Simulation summary

Task: estimate the DFT-LDA result for B2 IrAl in Pm-3m (remark: doubtful).
Answer: mean Fermi velocity ⟨v_F⟩ 4.280 10⁵ m/s

Q: What does LC-ωPBE give for PbTiAs2O8 in C2/m ((010)-plane biaxial strain: +3%)?
A: The calculated band-gap energy is 9.54 eV.

Task: estimate the SCAN result for ScBiO2 in R-3m.
Answer: electronic density of states near the Fermi level (within about 0.2 eV) 0.112 states/eV per atom

Task: estimate the Stillinger-Weber (force field) result for Zn4HgSeTe4 in P1 (+2.4% biaxial strain in the (001) plane).
Answer: energy relative to the unstrained structure 7.998 meV per atom and mean biaxial stress (tension positive) 1.887 GPa

Task: estimate the HSE06+D3 result for Si2H6Zn in P21/c.
Answer: CBM effective mass 0.53 m₀

Task: estimate the HSE06 hybrid DFT result for In2Al5P3As4 in R3m (remark: doubtful: it includes the strain energy of another functional's geometry).
Answer: ΔE_f -0.55 eV/atom

Task: estimate the MS-PBEl result for Mg4CdSnS6 in P2/m.
Answer: calculated band-gap energy 0.81 eV

Q: What does GGA-PBEsol give for NaBiS2 in I4_1/amd (+0.5% [110] uniaxial strain)?
A: The volume per atom is 23.0 Å³ per atom.

Q: What does r²SCAN+D3(BJ)-ATM give for Ta2MoWSi2C6 in Cm?
A: The calculated band-gap energy is 0.00 eV.

Task: estimate the GFN1-xTB (tight binding) result for Al6As5Sb in P3m1.
Answer: volume per atom 22.3 Å³ per atom

Q: What does r2SCAN meta-GGA give for Ta2CrOs in P4/mmm?
A: The ΔE_f is -0.28 eV/atom.

Q: What does r²SCAN-L give for AgGe2P3 in Imm2?
A: The ΔE_f is 0.01 eV/atom.